Computed values

Ba4SrTe5 (I4/mmm, tetragonal) | r2SCAN | softest optical mode frequency at q = 0 (negative if unstable): 26.85 1/cm
Zr4RhIn (P4/mmm, tetragonal) | r2SCAN | softest optical mode frequency at q = 0 (negative if unstable): 72.26 1/cm
Hf4Nb4AlIn (Cmmm) | PBEsol | softest optical mode frequency at q = 0 (negative if unstable): 65.27 1/cm
Ca2ScIO6 (R3, rhombohedral) | LC-ωPBE | softest optical mode frequency at q = 0 (negative if unstable): 127.5 1/cm
K2SbBr5 (C2) | MACE-MPA-0 (machine-learned potential) | softest optical mode frequency at q = 0 (negative if unstable): 23.35 1/cm
In3Al2AsSb4 (R3m, rhombohedral), -1% biaxial strain in the (0001) plane | SevenNet-l3i5 (machine-learned potential) | softest optical mode frequency at q = 0 (negative if unstable): 22.76 1/cm
CdHgZn2Se4 (P-42m, tetragonal) | PBEsol | softest optical mode frequency at q = 0 (negative if unstable): 30.91 1/cm
Ge4PbC3 (P3m1) | LDA | softest optical mode frequency at q = 0 (negative if unstable): 58.11 1/cm
SrCuBi (P63/mmc) | r2SCAN | softest optical mode frequency at q = 0 (negative if unstable): 51.05 1/cm
HfSnS2Te2 (P3m1) | optB88-vdW | softest optical mode frequency at q = 0 (negative if unstable): 18.12 1/cm
SnBiO2I (I4mm) | rev-vdW-DF2 | softest optical mode frequency at q = 0 (negative if unstable): 64.49 1/cm | mean phonon thermal conductivity κph at a temperature of 300 K: 3.522 W/(m·K) | κL (⊥ c, 300 K): 4.893 W/(m·K) | κph ∥ c at 300 K: 0.778 W/(m·K) | mean phonon thermal conductivity κph at 300 K, excluding phonon-isotope scattering: 3.529 W/(m·K)
Pb6SeTe5 (C2/m, monoclinic) | PBEsol | softest optical mode frequency at q = 0 (negative if unstable): 26.47 1/cm | mean phonon thermal conductivity κph at a temperature of 300 K: 1.258 W/(m·K) | mean phonon thermal conductivity κph at 300 K, excluding phonon-isotope scattering: 1.260 W/(m·K)
PbSiGe6 (I-4, tetragonal), +3% biaxial strain in the (001) plane | PET-OMAD-S (machine-learned potential) | softest optical mode frequency at q = 0 (negative if unstable): 54.99 1/cm
Ca2ThS4 (Cmmm, orthorhombic), -1.5% uniaxial strain along [001] | PBEsol | softest optical mode frequency at q = 0 (negative if unstable): 59.50 1/cm | average electronic part of the relative permittivity: 5.102 | directionally averaged long-wavelength refractive index: 2.259
MgNiP (P-6m2, hexagonal) | r2SCAN | softest optical mode frequency at q = 0 (negative if unstable): 197.3 1/cm
AuMgBi (P3m1, trigonal) | PBEsol | softest optical mode frequency at q = 0 (negative if unstable): 41.04 1/cm